At the harmonic transition-state theory on optB88-vdW//rev-vdW-DF2 level, the reaction Ir(CH2CHCHCH2)(Cp)* → Ir(cyclo[CCHCHCHCH])(CH2CHCHCH2)* + H* on Ir(211) (remark: the same calculation in rev-vdW-DF2 missed its lab check on barriers; an adsorbate's ring lies on the surface, and has nearly left its metal) shows a 300 °C reverse rate constant per site at unit coverages, log10(k/s⁻¹) of -5.8. According to harmonic transition-state theory on r²SCAN+rVV10//rev-vdW-DF2, the elementary step CH3CH2I* ⟶ CH2CH2I* + H* on a Rh(111) surface precovered with hexafluoroacetylacetonate at 1.3 nm⁻² (1.57 nm² cell, hfac: hexafluoroacetylacetonate) (remark: the same calculation in rev-vdW-DF2 missed its lab check on clean surfaces' barriers; an adsorbed state may be short-lived; the slab's lower magnetic state isn't used; further bonds break past the saddle) has a 300 °C reverse rate constant per site at unit coverages, log10(k/s⁻¹) of 8.0. According to harmonic transition-state theory on optB88-vdW//rev-vdW-DF2, the reaction HCl* → Cl* + H* on Al-terminated NiAl(100) (remark: the same calculation in rev-vdW-DF2 missed its lab check on barriers; probably too high; no saddle, as the path falls straight to the products; a reactant or product has no intact minimum) has a 300 °C reverse rate constant per site at unit coverages, log10(k/s⁻¹) of -4.5. At the harmonic transition-state theory on optB88-vdW//rev-vdW-DF2 level, the decomposition of surface-bound HCOOH to surface-bound CHOH and O on Ru(0001) with 5.9 coadsorbed CH3 per nm² (1.02 nm² cell) (remark: the same calculation in rev-vdW-DF2 missed its lab check on clean surfaces' barriers; an adsorbed state may be short-lived) shows a 300 °C reverse rate constant per site at unit coverages, log10(k/s⁻¹) of 3.6. At the harmonic transition-state theory on rev-vdW-DF2 level, the bond-breaking step CH3CH2I* → CH2CH2I* + H* on iodine-precovered molybdenum (110), 5.3 I nm⁻² (1.12 nm² cell) (remark: this method missed its lab check on clean surfaces' barriers; the layer rearranges into a higher form than its reference, and a lower one may exist; the barrier may be too high, as the path starts above the reactants' lowest state; the saddle is mainly another motion than the bond's breaking; further bonds break past the saddle) shows a 300 °C reverse rate constant per site at unit coverages, log10(k/s⁻¹) of 12.3. At the harmonic transition-state theory on RPBE//rev-vdW-DF2 level, cleavage of SiH2I2* into SiH2I* + I* on a δ-Ni2Si(100) slab (cell axes b < a < c) terminated by Ni and pre-covered by 13.4 Si per nm² (1.05 nm² cell) (remark: the surface itself rearranges; the saddle is mainly another motion than the bond's breaking) shows a 300 °C reverse rate constant per site at unit coverages, log10(k/s⁻¹) of -4.0 and a log10 of the probability of reaction per surface impingement from the gas at 300 °C of -10.5. At the harmonic transition-state theory on RPBE//rev-vdW-DF2 level, the decomposition of adsorbed AlH(CH3)2 to adsorbed Al(CH3)2 and adsorbed H on aluminum-terminated θ-CuAl2(001) with 6.8 preadsorbed iodine atoms per square nanometer (1.46 nm² cell) (remark: the surface itself rearranges; the layer rearranges into a higher form than its reference, and a lower one may exist) shows a 300 °C reverse rate constant per site at unit coverages, log10(k/s⁻¹) of 1.0. According to harmonic transition-state theory on RPBE//rev-vdW-DF2, the decomposition of SiH4* to SiH3* + H* over Ni/Si-terminated NiSi(111) in the presence of coadsorbed PF3 (2.6 nm⁻²) (1.16 nm² cell) has a 300 °C reverse rate constant per site at unit coverages, log10(k/s⁻¹) of -0.5 and a log10(reaction probability per collision from the gas) at 300 °C, site blocking by the layer ignored of -8.1. At the harmonic transition-state theory on r²SCAN+rVV10//rev-vdW-DF2 level, the reaction Si2H6* + Br* → SiH3SiH2* + HBr* on Si-terminated Mo3Si(110) precovered with 7.4 Br per nm² (1.35 nm² cell) (remark: the same calculation in rev-vdW-DF2 missed its lab check on clean surfaces' barriers; the layer rearranges into a higher form than its reference, and a lower one may exist; an adsorbed state may be short-lived; the barrier may be too low, as DFT didn't follow the whole path) shows a 300 °C reverse rate constant per site at unit coverages, log10(k/s⁻¹) of 2.3.